LDA predicts that In$_4$Rh(001) surface (space group P4/mmm) (12.0 Å film) (remark: doubtful) has a N(E) within ~0.2 eV of E$_F$ of 0.490 states/eV per atom. DD-RSH-CAM gives V$_2$Mg$_3$O$_8$ (space group Cmce) a calculated widest band gap in the vicinity of the Fermi level of 6.958 eV and a calculated energy gap between occupied and unoccupied states of 6.958 eV. As measured, it has an optical gap of 3.85 eV (fundamental absorption boundary, optical absorption). LDA gives CaMgRu2O6 (space group P312) (remark: not the ground state) a N(E) within ~0.4 eV of E$_F$ of 0.561 states/eV per atom and a highest spin moment of any atom of 0.000 Bohr magnetons. PBEsol gives PtMn$_5$C$_2$ (space group Immm) a magnetization M of 0.76 μ_B/atom. PBEsol predicts that NbV5W4 (space group P4/mmm) (remark: without LO-TO splitting) has a highest Γ-point phonon frequency of 321 cm-1. PBEsol gives the (101) surface of GdFe2B2 (space group I4/mmm) (6.7 Å film) a work function of 4.62 eV. HSE06 gives a (001) film of Ni4Al (about 7 Å thick, with In for the outermost Al) a calculated energy band gap of 0.00 eV. r²SCAN predicts that a neutral V$_\text{Ge}$ center (site 3 of 3) in SnGe$_3$Si$_{10}$ (space group Cm) (28-atom cell, from the pure elements) (remark: doubtful: it includes the strain energy of another functional's geometry) has a ΔE$_f$ of 3.20 eV. DD-r2SCANH predicts that a neutral F$_\text{i}$ center in HfSnGe$_2$O$_7$ (space group C2) (33-atom cell) has a calculated energy gap between occupied and unoccupied states of 2.360 eV, a net μ$_{spin}$ per cell of 1 Bohr magnetons and a highest spin moment of any atom of 0.242 Bohr magnetons. rVV10 gives ordered Hf$_{0.5}$Zr$_{0.5}$SSe (space group Cm) a hole effective mass m$_h$* harmonically averaged over directions of 0.385 mₑ. LDA predicts that a Pb$_\text{Cu}$ center (site 2 of 2) in SnCu$_2$Cl$_6$ (space group R3) (1 in 8) (remark: doubtful: the moment doesn't fit the electron count, so bands are partly filled on this k-mesh) has a net μ$_{spin}$ per cell of 0.575 Bohr magnetons and a highest spin moment of any atom of 0.132 Bohr magnetons. r²SCAN gives a neutral Ag$_\text{V}$ center in A-site-ordered perovskite V$_4$Cu$_3$AgO$_{12}$ (40-atom cell) (remark: doubtful: a missing or small moment may come from starting with too little spin, or none) a N(E) within ~0.4 eV of E$_F$ of 0.390 states/eV per atom. HISS gives VLa$_2$MgO$_6$ (space group R-3) a calculated energy gap between occupied and unoccupied states of 4.090 eV and a highest spin moment of any atom of 0.847 Bohr magnetons. PBEsol gives SnCu$_2$Sc$_2$(100) surface (space group Cmmm) (8.3 Å film) a surface energy of 1.71 J/m2. SG4 gives SnHgLi$_2$S$_3$Te (space group Cm) an electron effective mass m* of 0.17 mₑ. r2SCAN+SOC gives Cd$_2$OS(110) surface (space group Cmc2$_1$) (7.0 Å film) (remark: doubtful: it includes the strain energy of another functional's geometry) a surface energy of 0.44 J/m2.